We ran transition-state theory on rev-vdW-DF2//r2SCAN+rVV10 on SiH3(NSi2H6) adsorbed on amorphous SiO<sub>2</sub> with 4.1×10¹⁴ OH/cm² (1.45 nm² cell) (remark: not checked against measurements; one patch of a glass that a learned potential made; the slab has a lower form) and found that its E<sub>a</sub>(molecular desorption, 250 °C) in the Arrhenius rate law is 0.54 eV, its log10(k<sub>des</sub>/s⁻¹) for molecular desorption at 150 °C is 10.9, its log10(k<sub>des</sub>/s⁻¹) for molecular desorption at 250 °C is 12.1 and its log10(k<sub>des</sub>/s⁻¹) for molecular desorption at 350 °C is 13.0.